Computed values

We ran transition-state theory on ωB97M-V//r2SCAN+rVV10 on the reaction N-H* + HfCp2Cl2 → N-Hf(C5H5)2Cl* + HCl (HfCp2Cl2 = dichlorobis(cyclopentadienyl)hafnium) on amorphous Si3N4 with 4.3 NH2 and 4.3 NH per nm² (1.16 nm² cell, gas at 10 Pa) (remark: not checked against measurements; its edge-sharing tetrahedra may be unusually reactive; one patch of a glass that a learned potential made; the adsorbed by-product has given its proton to another atom; the slab has a lower form) and found that its Arrhenius activation energy of desorption of the gaseous product (250 °C) is 1.06 eV and its log10 of the rate constant of desorption of the gaseous product in s⁻¹ (250 °C) is 6.3.
When the reaction O-H* + ZnEt2 → O-ZnEt* + C2H6 (ZnEt2 = diethylzinc) on amorphous Al<sub>2</sub>O<sub>3</sub> with 7.2×10¹⁴ OH/cm² (1.11 nm² surface unit cell, gas-phase pressure of 10 Pa) is calculated with transition-state theory on r2SCAN+rVV10 (remark: not checked against measurements; one patch of a glass that a learned potential made; the slab has a lower form), the Arrhenius activation energy of desorption of the gaseous product (250 °C) is 0.22 eV, the log10 of the prefactor of desorption of the gaseous product in s⁻¹ (250 °C) is 14.9 and the log10 of the rate constant of desorption of the gaseous product in s⁻¹ (250 °C) is 12.8.
When the reaction OH* + HexSH → C6H13S* + H2O (HexSH = hexanethiol) on methylated amorphous SiO2 (a model of SiOCH), with 2.8 Si-CH3 and 1.4 OH per nm² (1.45 nm² cell, gas at 10 Pa) is calculated with transition-state theory on ωB97M-V//r2SCAN+rVV10 (remark: not checked against measurements; one patch of a glass that a learned potential made; the slab may have a lower form), the Arrhenius activation energy of desorption of the gaseous product (250 °C) is 0.23 eV and the log10 of the rate constant of desorption of the gaseous product in s⁻¹ (250 °C) is 12.2.
When the reaction O-H* + SiH4 → O-SiH3* + H2 on amorphous HfO<sub>2</sub> with 6.7×10¹⁴ OH/cm² (1.19 nm² surface unit cell, gas-phase pressure of 10 Pa) is calculated with transition-state theory on optB88-vdW//r2SCAN+rVV10 (remark: not checked against measurements; one patch of a glass that a learned potential made), the Arrhenius activation energy of desorption of the gaseous product (250 °C) is 0.01 eV and the log10 of the rate constant of desorption of the gaseous product in s⁻¹ (250 °C) is 12.6.